First-principles data

r²SCAN+rVV10 gives polar Pca2₁ ZrO₂ containing Ga on 12.5% of cation sites together with compensating O-site vacancies on 3.12% of O sites (-2% biaxial strain relative to the polar phase's (001) plane, lowest-energy orientation for this phase, one Zr₂₈Ga₄O₆₂ SQS cell) (remark: not checked against measurements) a ΔE relative to the m-phase film of 2.1 meV per formula unit.
HSE06 on r²SCAN+rVV10 geometries gives antipolar o-Hf₀.₅Zr₀.₅O₂ (Pbca) with 12.5% Al cation substitution compensated by 3.12% vacancies on the O sublattice (+2% biaxial strain relative to the polar phase's (111) plane, lowest-energy orientation for this phase, one Hf₁₄Zr₁₄Al₄O₆₂ SQS cell) (remark: not checked against measurements) a ΔE relative to the m-phase film of 37.9 meV per formula unit.
r²SCAN+rVV10 gives Mg-doped tetragonal (P42/nmc) ZrO₂ with Mg on 6.25% of cation sites and compensating vacancies on 3.12% of O sites (+2% biaxial strain relative to the polar phase's (111) plane, lowest-energy orientation for this phase, one Zr₃₀Mg₂O₆₂ SQS cell) (remark: this method missed its lab check; the tetragonal cell is distorted, and is tetragonal only on average) a ΔE relative to the m-phase film of -24.6 meV per formula unit.